DFT results

Q: What does ωB97X-D3(BJ) give for gaseous Mg(thd)2⁻ (doublet, anion of: bis(2,2,6,6-tetramethyl-3,5-heptanedionato)magnesium)?
A: The shortest Mg-O distance (center to ligand) is 1.900 Å, the longest Mg-O distance (center to ligand) is 2.001 Å, the smallest O-Mg-O angle is 88 degrees and the largest O-Mg-O angle is 117 degrees.